With r2SCAN+rVV10, we obtain for K3Sc2UTe6 [#12] a principal EFG component Vzz at the Sc site of -0.23 ×10²¹ V/m², a ηQ(Sc) of 0.32, a magnitude of the Sc quadrupole coupling constant of 1.21 MHz and a Sc NQR frequency ν_NQR (highest line) of 0.257 MHz.
With DFT-r2SCAN, we obtain for Y2Mn2Zn15 [#166] a highest spin moment in any atom-centred sphere of 3.79 Bohr magnetons.
Calculations on Ti4Au3Zn2 [C2/m] with DFT-r2SCAN yield a DOS at EF with SOC of 0.52 per eV per atom.
Calculations on InRuO4 [P21/c] with DFT-r2SCAN yield a second-order elastic constant C11 of 272 GPa, a second-order elastic constant C12 of 166 GPa, a second-order elastic constant C13 of 142 GPa, a second-order elastic constant C22 of 249 GPa, a second-order elastic constant C23 of 176 GPa and a second-order elastic constant C33 of 354 GPa.
With DFT-r2SCAN, we obtain for K2PuOs3O12 [#5] a net spin moment with SOC of 0.35 μB per formula unit.
Calculations on YScGeSe [#160] with DFT-r2SCAN yield a principal EFG component Vzz at the Y site of 0.67 ×10²¹ V/m², a ηQ(Y) of 0.00, a principal EFG component Vzz at the Sc site of 0.27 ×10²¹ V/m², a ηQ(Sc) of 0.00, a magnitude of the Sc quadrupole coupling constant of 1.44 MHz and a Sc NQR frequency ν_NQR (highest line) of 0.309 MHz.
With r2SCAN+rVV10, we obtain for CsHgBr3 [#221] a mercury 5d density of states at the Fermi energy per eV per mercury atom of 0.099 and a bromine 4p density of states at the Fermi energy per eV per bromine atom of 0.19.
Calculations on Ca2H3B5O11 [#5] with r2SCAN shifted to the HSE06 gap yield a refractive index at 589 nm at 61° to the c axis of 1.61, a refractive index nb at 589 nm of 1.62 and a 589 nm refractive index along an indicatrix axis inclined at 24° to a of 1.66. In the lab, Ca2H3B5O11 (tyretskite, P-1) shows a refractive index of 1.637 (at 589 nm, least principal value).
With DFT-r2SCAN, we obtain for Mn16SiC4 [#12] a principal EFG component Vzz at the Si site of -1.89 ×10²¹ V/m², a ηQ(Si) of 0.36, a principal EFG component Vzz at the C site of -1.35 ×10²¹ V/m² and a ηQ(C) of 0.62.
With DFT-r2SCAN, we obtain for Sr2CuAuP2 [#187] a DOS at EF of 0.10 per eV per atom.
With r2SCAN shifted to the HSE06 gap + spin-orbit coupling, we obtain for InGeTe3 [#162] a zero-frequency electronic refractive index of 3.45, a high-frequency dielectric constant ε∞ of 11.9, a n(589 nm) of 4.15, an optical birefringence (λ → ∞) of 0.388, a 589 nm birefringence of 1.176 and a direct optical absorption onset E_onset at 1 μm⁻¹ of 1.39 eV.
Calculations on Sr3Ag8Al3 [#12] with DFT-r2SCAN yield a ratio of absorption cross-section to particle volume for a small sphere suspended in water at wavelengths of 400 to 700 nm of 26 μm²/μm³ and a ratio of absorption cross-section to particle volume for a small sphere suspended in water at wavelengths of 700 to 1350 nm of 4.8 μm²/μm³.